Calculated properties

| Formula | Case | Functional | Remark | Result |
|---|---|---|---|---|
| the reaction SiH4* + I* → SiH3* + HI* on Si-terminated NbSi2(10-12) precovered with 5.2 I per nm² | 1.53 nm² cell | harmonic transition-state theory on rev-vdW-DF2 | this method missed its lab check on clean surfaces' barriers; the layer rearranges into a higher form than its reference, and a lower one may exist; an adsorbed state may be short-lived; the barrier may be too high, as the path starts above the reactants' lowest state | log10 of the backward rate constant in s⁻¹ (300 °C, per site at unit coverages) -2.2 |
| reaction Ru(C2H5)Cp(CO)2* + O* → Ru(C2H5)Cp(CO)* + CO2* on Ru(10-15) | - | harmonic transition-state theory on optB88-vdW//rev-vdW-DF2 | the same calculation in rev-vdW-DF2 missed its lab check on barriers; an adsorbate's ring lies on the surface, and has nearly left its metal; a lower path, on which other bonds change too, may exist; a much lower path may exist | log10 of the backward rate constant in s⁻¹ (300 °C, per site at unit coverages) -11.9 |
| elementary step CH3CH2CH2CH3* + * → CH3CH2CH2CH2* + H* on Rh(100) | - | harmonic transition-state theory on RPBE//rev-vdW-DF2 | - | log10 of the backward rate constant in s⁻¹ (300 °C, per site at unit coverages) 9.0; log10 of the reaction probability per collision from the gas (300 °C) -11.5 |
| Al(C2H5)3I* + Cu* → Al(C2H5)2I* + Cu(C2H5)* on θ-CuAl2(101) with mixed Al/Cu termination | - | harmonic transition-state theory on r2SCAN+rVV10//rev-vdW-DF2 | the same calculation in rev-vdW-DF2 missed its lab check on barriers; a bond is so stretched that an adsorbate may be little more than its pieces; a lower path, on which other bonds change too, may exist; only an estimate, as no saddle converged | log10 of the backward rate constant in s⁻¹ (300 °C, per site at unit coverages) -0.3 |
| reaction Mo(PhEt)2* → Mo(PhEt)* + PhEt* on Mo(110) | PhEt: ethylbenzene | harmonic transition-state theory on optB88-vdW//rev-vdW-DF2 | the same calculation in rev-vdW-DF2 missed its lab check on barriers; an adsorbate's ring lies on the surface, and has nearly left its metal; the path may rise further; only an estimate, as no saddle converged | log10 of the backward rate constant in s⁻¹ (300 °C, per site at unit coverages) -25.6 |
| the reaction Al(CH3CH(CH2)CH3)3Cl* + RuCl(CO)3* → Al(CH3CH(CH2)CH3)2Cl* + Ru(CH3CH(CH2)CH3)Cl(CO)3* on Al/Ru-terminated RuAl(110) | - | harmonic transition-state theory on optB88-vdW//rev-vdW-DF2 | the same calculation in rev-vdW-DF2 missed its lab check on barriers; a ligand is bound by another atom than usual; a much lower path may exist | log10 of the backward rate constant in s⁻¹ (300 °C, per site at unit coverages) -9.9 |
| H transfer to the surface (SiH4* → SiH3* + H*) on the Si-terminated (112) slab of tetragonal MoSi2 with a preadsorbed F layer of 9.7 atoms nm⁻² | slab cell with a surface area of 1.24 nm² | harmonic transition-state theory on RPBE//rev-vdW-DF2 | the surface itself rearranges; the barrier may be too high, as the path starts above the reactants' lowest state; the layer rearranges into a higher form than its reference, and a lower one may exist; may include a further rebuilding of the surface | log10 of the backward rate constant in s⁻¹ (300 °C, per site at unit coverages) 3.9 |
| surface reaction TaF5_ad → TaF4_ad + F_ad on Al-terminated Al3Ta(110) in the presence of 2.9 coadsorbed I per nm² | slab cell with a surface area of 1.4 nm² | harmonic transition-state theory on r2SCAN+rVV10//rev-vdW-DF2 | the same calculation in rev-vdW-DF2 missed its lab check on clean surfaces' barriers | log10 of the backward rate constant in s⁻¹ (300 °C, per site at unit coverages) 10.8; log10 of the reaction probability per collision from the gas (300 °C, if the layer doesn't block it) 0.0 |
| surface reaction SiH4(ads) + Cl(ads) → SiH3(ads) + HCl(ads) on Co/Si-terminated CoSi2(110) | - | harmonic transition-state theory on optB88-vdW//rev-vdW-DF2 | the same calculation in rev-vdW-DF2 missed its lab check on barriers; only an estimate, as no saddle converged; a reactant or product has no intact minimum | log10 of the backward rate constant in s⁻¹ (300 °C, per site at unit coverages) 7.6 |
| Si2Cl6(ads) → SiCl2SiCl3(ads) + Cl(ads) on Si-terminated IrSi(011), axes b < a < c, at an P precoverage of 10.2 nm⁻² | slab cell with a surface area of 1.57 nm² | harmonic transition-state theory on optB88-vdW//rev-vdW-DF2 | the same calculation in rev-vdW-DF2 missed its lab check on clean surfaces' barriers; the surface itself rearranges; the layer rearranges into a higher form than its reference, and a lower one may exist; an adsorbed state may be short-lived; the saddle has no imaginary mode on a rigid slab; DFT didn't follow the whole path | log10 of the backward rate constant in s⁻¹ (300 °C, per site at unit coverages) 8.8 |
| the reaction cyclo[CH(SiI)CHCHCHCH]* → cyclo[CH(Si)CHCHCHCH]* + I* on Si/Ti-terminated Ti5Si3(0001) | - | harmonic transition-state theory on rev-vdW-DF2 | this method missed its lab check on barriers; the program warned about an electronic state; no saddle, as the path falls straight to the products | log10 of the backward rate constant in s⁻¹ (300 °C, per site at unit coverages) 3.1 |
| reaction Si3H8* → SiH3SiH2* + SiH3* on Si-terminated PtSi(011) (axes b < a < c) precovered with 15.8 Si per nm² | slab cell with a surface area of 1.58 nm² | harmonic transition-state theory on rev-vdW-DF2 | this method missed its lab check on clean surfaces' barriers; the surface itself rearranges; the layer rearranges into a lower form than its reference; the search may have missed a lower arrangement of the layer | log10 of the backward rate constant in s⁻¹ (300 °C, per site at unit coverages) -8.9 |
| reaction [CH3][N]1[SiH]2[N]([CH3])[C]12[CH3]* → cyclo[C(CH3)N(CH3)SiHN(CH3)]* on Ni/Si-terminated NiSi(010) (axes b < a < c) | - | harmonic transition-state theory on r2SCAN+rVV10//rev-vdW-DF2 | the same calculation in rev-vdW-DF2 missed its lab check on barriers; it probably has a faster way to split; an earlier saddle may be higher; further bonds break past the saddle | log10 of the backward rate constant in s⁻¹ (300 °C) 12.3; log10 of the reaction probability per collision from the gas (300 °C) 0.0 |